DFT results

Calculations on Li5NpSe5 (C2/m, #12) with DFT (r2SCAN) yield a density-of-states mass of conduction electrons of 3.5 m_e, a 300 K effective density of conduction-band states NC of 1.6e+20 cm⁻³, a ΔE to next CB (same spin) of 0.11 eV, an effective hole mass of 4.7 m_e, a hole DOS mass mdh of 4.4 m_e and an effective density of states for holes at T = 300 K of 2.3e+20 cm⁻³.
Calculations on Rb3La2NdTe6 (C2/m, #12) with r2SCAN+rVV10 yield a density-of-states mass of conduction electrons of 1.4 m_e, a 300 K effective density of conduction-band states NC of 4.2e+19 cm⁻³, an energy distance from the lowest conduction band to the next of 0.17 eV, an effective hole mass of 0.71 m_e, a hole DOS mass mdh of 1.3 m_e and an effective density of states for holes at T = 300 K of 3.9e+19 cm⁻³.
Calculations on CeH2I3 (P-1, #2) with r2SCAN+rVV10 yield a density-of-states mass of conduction electrons of 18 m_e, a 300 K effective density of conduction-band states NC of 1.9e+21 cm⁻³, a ΔE to next CB (same spin) of 0.04 eV, an energy of the opposite-spin conduction band minimum above the CBM of 0.57 eV, a hole DOS mass mdh of 15 m_e and an effective density of states for holes at T = 300 K of 1.4e+21 cm⁻³.
With r2SCAN+rVV10, we obtain for Na3LaAc2Te6 (C2/m, #12) a density-of-states mass of conduction electrons of 1.2 m_e, a 300 K effective density of conduction-band states NC of 3.3e+19 cm⁻³, an energy distance from the lowest conduction band to the next of 0.33 eV, an effective hole mass of 0.99 m_e, a hole DOS mass mdh of 2.5 m_e and an effective density of states for holes at T = 300 K of 9.9e+19 cm⁻³.
With r2SCAN+rVV10, we obtain for K2BeSe2 (Ibam) a density-of-states mass of conduction electrons of 0.29 m_e, a 300 K effective density of conduction-band states NC of 3.8e+18 cm⁻³, an energy distance from the lowest conduction band to the next of 0.85 eV, an effective hole mass of 1.9 m_e, a hole DOS mass mdh of 2.7 m_e and an effective density of states for holes at T = 300 K of 1.1e+20 cm⁻³.
Calculations on Mg2CoO4 (Fd-3m, #227) with r2SCAN+U yield a density-of-states mass of conduction electrons of 8.1 m_e, a 300 K effective density of conduction-band states NC of 5.7e+20 cm⁻³, a ΔE to next CB (same spin) of 0.00 eV, an effective hole mass of 2.3 m_e, a hole DOS mass mdh of 3.6 m_e and an effective density of states for holes at T = 300 K of 1.7e+20 cm⁻³.
Calculations on AgCrTiS4 (P2/m, #10) with DFT (r2SCAN) yield a density-of-states mass of conduction electrons of 1.2 m_e, a 300 K effective density of conduction-band states NC of 3.4e+19 cm⁻³, a ΔE to next CB (same spin) of 0.04 eV, an effective hole mass of 0.35 m_e, a hole DOS mass mdh of 0.42 m_e and an effective density of states for holes at T = 300 K of 6.8e+18 cm⁻³.
With DFT (r2SCAN), we obtain for Na2PdCl4 (P4/ncc, #130) a density-of-states mass of conduction electrons of 1.8 m_e, a 300 K effective density of conduction-band states NC of 5.9e+19 cm⁻³, an energy distance from the lowest conduction band to the next of 0.05 eV, an effective hole mass of 2.4 m_e, a hole DOS mass mdh of 11 m_e and an effective density of states for holes at T = 300 K of 8.7e+20 cm⁻³.
Calculations on Ba4ZrTi3O12 (R-3m, #166) with DFT (r2SCAN) yield a density-of-states mass of conduction electrons of 0.83 m_e, a 300 K effective density of conduction-band states NC of 1.9e+19 cm⁻³, an energy distance from the lowest conduction band to the next of 0.28 eV, an effective hole mass of 3.4 m_e, a hole DOS mass mdh of 3.3 m_e and an effective density of states for holes at T = 300 K of 1.5e+20 cm⁻³.
With r2SCAN+rVV10, we obtain for Na2AgCaBr5 (Cmc21) a density-of-states mass of conduction electrons of 0.36 m_e, a 300 K effective density of conduction-band states NC of 5.5e+18 cm⁻³, an energy distance from the lowest conduction band to the next of 0.86 eV, an effective hole mass of 4.1 m_e, a hole DOS mass mdh of 4.6 m_e and an effective density of states for holes at T = 300 K of 2.5e+20 cm⁻³.
Calculations on K2TcBr4Cl2 (C2/m) with r2SCAN+rVV10 yield a density-of-states mass of conduction electrons of 3.7 m_e, a 300 K effective density of conduction-band states NC of 1.8e+20 cm⁻³, a ΔE to next CB (same spin) of 0.03 eV, an effective hole mass of 2.5 m_e, a hole DOS mass mdh of 3.3 m_e and an effective density of states for holes at T = 300 K of 1.5e+20 cm⁻³.
Calculations on BaSb2Xe5F22 (Fmmm) with DFT (r2SCAN) yield a density-of-states mass of conduction electrons of 1.4 m_e, a 300 K effective density of conduction-band states NC of 4.3e+19 cm⁻³, an energy distance from the lowest conduction band to the next of 0.28 eV, an effective hole mass of 4.6 m_e, a hole DOS mass mdh of 5.5 m_e and an effective density of states for holes at T = 300 K of 3.3e+20 cm⁻³.
Calculations on MgCdSe2 (R3m) with r2SCAN+rVV10 yield a density-of-states mass of conduction electrons of 0.16 m_e, a 300 K effective density of conduction-band states NC of 1.6e+18 cm⁻³, an energy distance from the lowest conduction band to the next of 1.90 eV, an effective hole mass of 0.83 m_e, a hole DOS mass mdh of 2.0 m_e and an effective density of states for holes at T = 300 K of 7.1e+19 cm⁻³.
With r2SCAN+rVV10, we obtain for TlPbDyCl6 (P-31c, #163) a density-of-states mass of conduction electrons of 1.6 m_e, a 300 K effective density of conduction-band states NC of 5.3e+19 cm⁻³, an energy distance from the lowest conduction band to the next of 0.00 eV, an effective hole mass of 1.4 m_e, a hole DOS mass mdh of 1.4 m_e and an effective density of states for holes at T = 300 K of 3.9e+19 cm⁻³.
Calculations on Cs2CeSe2I2 (I4/mmm, #139) with r2SCAN+rVV10 yield a density-of-states mass of conduction electrons of 39 m_e, a 300 K effective density of conduction-band states NC of 6e+21 cm⁻³, an energy distance from the lowest conduction band to the next of 0.00 eV, an effective hole mass of 0.57 m_e, a hole DOS mass mdh of 1.4 m_e and an effective density of states for holes at T = 300 K of 4.1e+19 cm⁻³.
Calculations on C8H6Cl2LiN2O5 (P-1) with r2SCAN+rVV10 yield a density-of-states mass of conduction electrons of 20 m_e, a 300 K effective density of conduction-band states NC of 2.2e+21 cm⁻³, an energy distance from the lowest conduction band to the next of 1.06 eV, an effective hole mass of 30 m_e, a hole DOS mass mdh of 11 m_e and an effective density of states for holes at T = 300 K of 8.7e+20 cm⁻³.
With DFT (r2SCAN), we obtain for NiPt(CN)6 (Fm-3m, #225) a density-of-states mass of conduction electrons of 16 m_e, a 300 K effective density of conduction-band states NC of 1.6e+21 cm⁻³, a ΔE to next CB (same spin) of 0.00 eV, an effective hole mass of 35 m_e, a hole DOS mass mdh of 19 m_e and an effective density of states for holes at T = 300 K of 2.1e+21 cm⁻³.
With r2SCAN+rVV10, we obtain for Rb2Bi2NpS6 (C2/m, #12) a density-of-states mass of conduction electrons of 15 m_e, a 300 K effective density of conduction-band states NC of 1.5e+21 cm⁻³, a ΔE to next CB (same spin) of 0.00 eV, an effective hole mass of 1.7 m_e, a hole DOS mass mdh of 2.3 m_e and an effective density of states for holes at T = 300 K of 8.9e+19 cm⁻³.
With r2SCAN+U, we obtain for tundrite Na2Ce2TiSiO6(CO3)2 a density-of-states mass of conduction electrons of 7.7 m_e, a 300 K effective density of conduction-band states NC of 5.4e+20 cm⁻³, a ΔE to next CB (same spin) of 0.01 eV, an energy of the opposite-spin conduction band minimum above the CBM of 0.02 eV, a hole DOS mass mdh of 25 m_e and an effective density of states for holes at T = 300 K of 3.2e+21 cm⁻³.
Calculations on Na3Sc3SnO8 (R-3m, #166) with DFT (r2SCAN) yield a density-of-states mass of conduction electrons of 0.58 m_e, a 300 K effective density of conduction-band states NC of 1.1e+19 cm⁻³, an energy distance from the lowest conduction band to the next of 0.92 eV, an effective hole mass of 3.8 m_e, a hole DOS mass mdh of 10 m_e and an effective density of states for holes at T = 300 K of 8.3e+20 cm⁻³.
With DFT (r2SCAN), we obtain for CaAgTi(PO4)3 (R3c, #161) a density-of-states mass of conduction electrons of 10 m_e, a 300 K effective density of conduction-band states NC of 8.3e+20 cm⁻³, a ΔE to next CB (same spin) of 0.00 eV, an effective hole mass of 1.2 m_e, a hole DOS mass mdh of 7.9 m_e and an effective density of states for holes at T = 300 K of 5.5e+20 cm⁻³.
Calculations on CsRbReO4 (I-4, #82) with r2SCAN+rVV10 yield a density-of-states mass of conduction electrons of 4.2 m_e, a 300 K effective density of conduction-band states NC of 2.2e+20 cm⁻³, a ΔE to next CB (same spin) of 0.33 eV, a hole DOS mass mdh of 26 m_e and an effective density of states for holes at T = 300 K of 3.3e+21 cm⁻³.
With DFT (r2SCAN), we obtain for RbTlPbO3 (P21/m, #11) a density-of-states mass of conduction electrons of 0.61 m_e, a 300 K effective density of conduction-band states NC of 1.2e+19 cm⁻³, an energy distance from the lowest conduction band to the next of 1.05 eV, an effective hole mass of 2.5 m_e, a hole DOS mass mdh of 5.3 m_e and an effective density of states for holes at T = 300 K of 3.1e+20 cm⁻³.
Calculations on HgGe2S4 (I4/m, #87) with r2SCAN+rVV10 yield a density-of-states mass of conduction electrons of 0.50 m_e, a 300 K effective density of conduction-band states NC of 9e+18 cm⁻³, an energy distance from the lowest conduction band to the next of 2.14 eV, an effective hole mass of 1.4 m_e, a hole DOS mass mdh of 1.5 m_e and an effective density of states for holes at T = 300 K of 4.8e+19 cm⁻³.